Simulation summary

Calculations on monoclinic CGa2Mn2Sc2 in No. 12 (at 10 GPa) with DFT (LDA) yield a mean density of states in a window of roughly ±0.2 eV centred on EF of 0.560 states/eV per atom.
With TM, we obtain for orthorhombic AsB8P6Sb in No. 38 (-2.4% uniaxial strain along [001]) a reciprocal of the direction-averaged inverse hole effective mass of 0.359 mₑ.
With MACE-MPA-0 (machine-learned potential), we obtain for tetragonal Co2Fe5Sn in No. 139 (remark: doubtful: it relaxed to a cell whose proportions differ from the given one's by over 8%) a Voigt–Reuss–Hill shear modulus of 62.29 GPa, a Hill-averaged Young's modulus of 163.8 GPa, an elastic modulus C11 of 218.3 GPa, an elastic modulus C12 of 89.80 GPa, an elastic modulus C13 of 135.3 GPa and an elastic modulus C33 of 169.4 GPa.
With DFT-PBEsol, we obtain for orthorhombic CoMoRu6 in No. 35 (-0.8% uniaxial strain along [010]) a mean density of states in a window of roughly ±0.2 eV centred on EF of 0.936 states/eV per atom, a strain energy per atom of 1.477 meV per atom and a uniaxial stress (tension positive) of -4.357 GPa.
In experiments on unstrained BaAl2O4 (P63), the refractive index is 1.683 (at 589 nm). With HSE06+BSE, we obtain for high-temperature hexagonal barium aluminate (-1.2% biaxial strain in the (0001) plane) a refractive index at 589 nm including excitonic effects of 1.796.
With DFT-HSE06, we obtain for orthorhombic Ag3Ti2 in No. 63 a net spin moment of 0.5 μB/atom.
Calculations on Ti2CoCu in I4/mmm with EAM (force field) yield an elastic modulus C44 of 77.15 GPa, a ν_VRH of 0.352, a vL (polycrystal) of 5.272 km/s, a transverse sound velocity vt of the polycrystalline aggregate of 2.519 km/s and a θD from the mean sound velocity of 345.4 K.
With SevenNet-0 (machine-learned potential), we obtain for FeBiO in R-3m a cell volume per atom of 17 Å3/atom.